First-principles data

diamond cubic Si in Fd-3m, S on Si's site next to interstitial Ni, net spin 0 μB at charge +2 and 1 μB at charge +1 by HISS (remark: such values missed their lab check) => relaxation energy in charge state +2, from the equilibrium geometry of charge state +1 0.26 eV, Huang–Rhys factor S for relaxation in charge state +2 from the geometry of charge state +1 16, effective harmonic phonon energy of the q = +2 potential energy curve in the +2/+1 configuration coordinate diagram 17 meV, relaxation energy in charge state +1, from the equilibrium geometry of charge state +2 0.15 eV, Huang–Rhys factor S for relaxation in charge state +1 from the geometry of charge state +2 11, effective harmonic phonon energy of the q = +1 potential energy curve in the +2/+1 configuration coordinate diagram 13 meV
the reaction Al(CH3)3F* + MoF4* → Al(CH3)2F* + Mo(CH3)F4* on Mo(110) by rev-vdW-DF2 (remark: this method missed its lab check) => activation barrier with respect to the separately adsorbed reactants 1.02 eV
amorphous HfO$_2$ with a starting OH coverage of 6.7 nm⁻² and an adsorbed HF loading of 6.7 nm⁻², removal of one surface atom as H2O(g), simulation cell with a 1.20 nm² cross-section parallel to the surface by rev-vdW-DF2//r2SCAN+rVV10 (remark: not checked against measurements; a rebuilt layer, which a real surface needn't reach; an upper bound; one patch of a glass that a learned potential made) => energy cost of removal at the easiest site found, with any ligands abstracted from the surface 0.83 eV
monoclinic (P21/c) Hf0.5Zr0.5O2 with Mg on 3.12% of the cation sites and compensating vacancies on 1.56% of the O sites, clamped to the polar phase's (111) plane at +2% biaxial strain, in its own lowest orientation, one quasi-random Zr16Hf15MgO63 cell by r2SCAN+rVV10 (remark: not checked against measurements) => total energy relative to the ferroelectric orthorhombic (Pca2_1) film -11.3 meV per formula unit
amorphous InGaZnO4 of low density (4.75 g/cm³), O atom (bonded to 1 In and 2 Ga; 3.46 Å from the defect) at an O vacancy holding one H (charge -1; as H on metal; the missing O was bonded to 2 In and 1 Ga; nearest metals Ga at 1.7 Å, In at 2.6 Å, Ga at 3.2 Å, Zn at 3.3 Å and In at 3.5 Å) by LAK on r2SCAN geometries (remark: such values missed their lab check; a learned potential made the glass; it may ionize in a larger cell; metals trap two of the electrons, and in HSE06 such forms are almost never as stable as charge +1) => NQCC C_Q for ¹⁷O 4.22 MHz
the aqueous cleavage of the Si-Si bond of Si(OH)3-SiH2OH (a cluster model of silicon) by HF2⁻, 3 further explicit waters, etchant at 1 mol/L, associative path by B3LYP-D4/C-PCM (remark: this method missed its lab check) => Gibbs free energy increase at 25 °C between the two points that define the ωB97M-V barrier 79.7 kJ/mol
4-layer stack of H-MoTe2 in AbA BaB AcA CaC stacking, stacking written from the bottom layer up, anion sites capitalized by HSE06 on r2SCAN+rVV10 geometries (remark: not checked against measurements) => difference in mean electrostatic potential at the atomic sites (layer 2 minus layer 1, counted from the bottom) 7.3 mV, difference in mean electrostatic potential at the atomic sites (layer 3 minus layer 2, counted from the bottom) -50.4 mV, difference in mean electrostatic potential at the atomic sites (layer 4 minus layer 3, counted from the bottom) -9.1 mV
cleavage of the AlCl2–NH3 bond in gas-phase AlCl2(NH3) by ωB97M-V//ωB97X-D3(BJ) (remark: not checked against measurements) => BDE(0 K) 1.12 eV
hydroxylated ZrO$_2$(-111) in the monoclinic phase, with 4.5 bridging OH/nm², bis(cyclopentadienyl)dihydridomolybdenum adsorbed, 1.33 nm² slab cell, gas phase at 10 Pa by transition-state theory on r2SCAN+rVV10 (remark: not checked against measurements; includes a rearrangement of the surface) => log10 of the equilibrium fractional coverage by the intact molecule at 250 °C, ignoring reactions -4.4
indium gallium oxide (amorphous, 1 In per 1 Ga), O atom (bonded to 4 In; 3.03 Å from the defect) at an O vacancy (charge 0; the missing O was bonded to 3 In and 1 Ga; nearest metals Ga at 1.8 Å, In at 1.8 Å, In at 2.2 Å, In at 2.5 Å and Ga at 3.3 Å) by DFT (r2SCAN) (remark: not checked against measurements; a learned potential made the glass; with the core hole its sign may differ) => initial-state O 1s binding energy relative to the average for oxygen in the defect-free film 0.36 eV, O 1s binding energy shift in the initial-state approximation, relative to the same atom without the defect 0.19 eV
Al_Ru in Ru(10-11) (site depth 2.3 Å) by r2SCAN+rVV10 on rescaled rev-vdW-DF2 geometries (remark: the same calculation in rev-vdW-DF2 missed its lab check on pure metals) => Al-for-Ru substitution energy vs. solid aluminum and ruthenium -0.67 eV, segregation energy E$_{seg}$ with respect to the same type of site at a depth of 4.4 Å (negative if this site is favoured) 0.04 eV
the gas-phase reaction AsEt → As + Et by a collision-limit estimate on ωB97M(2)//PBE0-D3(BJ) (remark: not checked against measurements) => upper bound on log10(k∞/s⁻¹) at 200 °C -8.0, upper bound on log10(k∞/s⁻¹) at 300 °C -3.7, upper bound on log10(k∞/s⁻¹) at 400 °C -0.7
fluorinated rutile SnO2(110), with 9.3 F per nm², ligand transfer F* + BCl3 → Cl* + BFCl2, which hands Cl to a top Sn atom (originally bonded to 5 O and 1 F), 1.29 nm² cell by RPBE//r2SCAN+rVV10 (remark: r2SCAN+rVV10 missed its lab check on barriers; its electronic state is in doubt; sensitive to the slab's thickness) => intrinsic barrier from the adsorbed state 0.98 eV, saddle-point energy relative to the separated reactants 1.22 eV, E$_a$,rev (from the adsorbed products) 1.70 eV, overall activation energy with desorption included, taken as the largest climb from any state to a later one 1.22 eV
CO adlayer on the Si/Ti-terminated C54-TiSi$_2$(131) surface (a < b < c), 1.11 nm² of surface per periodic cell by rev-vdW-DF2 (remark: the surface itself rearranges; a forced packing, past saturation) => Φ at 14.5 adsorbates per nm² 5.96 eV, average net Bader charge on each adsorbate at 14.5 nm^-2 -0.61 e
wurtzite GaN with Ca on 8.33% of the cation sites and Ti on 8.33% of the cation sites, (0001) film at +2% biaxial strain, one quasi-random Ga40Ca4Ti4N48 cell by DFT-LDA (remark: not checked against measurements) => thickness coupling coefficient kt² 6.5 %
amorphous SiO2 with 4.1 OH per nm², MoCl5 adsorbed on a full inhibitor layer of butyl(dimethylamino)dimethylsilane (bound by SiMe2(nBu)(NMe2) + H* → SiC6H15* + C2H7N; 2.1 per nm²), 1.45 nm² cell by transition-state theory on optB88-vdW//r2SCAN+rVV10 (remark: not checked against measurements; one patch of a glass that a learned potential made; the slab has a lower form; with estimated vibrations) => activation energy of non-dissociative desorption at 400 °C (Arrhenius) 0.73 eV, decadic logarithm of the molecular desorption rate constant in s⁻¹ at 250 °C 9.5, decadic logarithm of the molecular desorption rate constant in s⁻¹ at 400 °C 11.1, decadic logarithm of the molecular desorption rate constant in s⁻¹ at 550 °C 12.1
gaseous Mo(BCl2O)ClF4 by ωB97X-D3(BJ) => μ 2.00 D
polar Pca2₁ phase of Hf$_{0.5}$Zr$_{0.5}$O$_2$ with 6.25 cat.% Sc and compensating vacancies on 1.56% of O sites, Hf$_{15}$Zr$_{15}$Sc$_2$O$_{63}$ SQS (one configuration), (001) film strained biaxially by -2%, collective polarization reversal, anions crossing the cation planes, Pbcm-mediated by HSE06 on r2SCAN+rVV10 geometries (remark: not checked against measurements) => polarization switching barrier 155.1 meV per formula unit
bare W(110) slab, Si atom (in C5H15N2Si; bonded to 2 N and C, and to 2 W of the surface) of reacted SiMe2(NMe2)2 (split into C5H15N2Si (on W) and CH3 (on W)), coverage = 0.88/nm2 by RPBE ΔSCF on r2SCAN+rVV10 geometries (remark: its lab check passed, but had no case like this; other products may be lower) => Si 2p3/2 core-electron binding energy (CEBE) from E$_F$ on a scale anchored to one measured line 100.23 eV
Σ27 (115)[1-10] symmetric tilt grain boundary in diamond-cubic C by DFT (r2SCAN) (remark: not checked against measurements; a lower structure may exist) => interfacial energy of the grain boundary 2.721 J/m2, grain boundary excess volume per unit area 0.42 Å
reaction Rh(acac)(cod)* + O* → Rh(acac)* + cyclo[CH(O)CH2CH2CHCHCH2CH2CH]* on Rh(111), acac: acetylacetonate, cod: 1,5-cyclooctadiene by rev-vdW-DF2 (remark: this method missed its lab check; the path may rise further; only an estimate, as no saddle converged) => activation barrier with respect to the separately adsorbed reactants 2.48 eV
wurtzite-structure AlN with 16.7% of its cation sites occupied by Y, (0001)-oriented film at -2% biaxial strain, single Al$_{40}$Y$_8$N$_{48}$ special quasirandom structure, monodomain by DFT-LDA (remark: the same calculation in r2SCAN+rVV10 missed its lab check) => piezoelectric modulus d$_{33}$,f of a laterally clamped film along the surface normal 4.73 pm/V
gas-phase dissociative electron attachment e⁻ + Ti(NEt2) → Ti⁻ + NEt2 by r2SCAN-D4//ωB97X-D3(BJ) (remark: not checked against measurements; a ground state's spin is unsure) => thermochemical onset at 0 K 2.65 eV
reactant-complex minimum on the gas-phase potential energy surface for the protolysis Al(CH$_3$)$_3$ + CH$_3$CH(CH$_3$)OH → Al(CH$_3$CH(CH$_3$)O)(CH$_3$)$_2$ + CH$_4$, singlet spin state by ωB97X-D3(BJ) => separation of the hydrogen and carbon atoms between which the reaction forms a bond 2.94 Å, Mayer bond order (MBO) of the H–C bond created during the reaction 0.00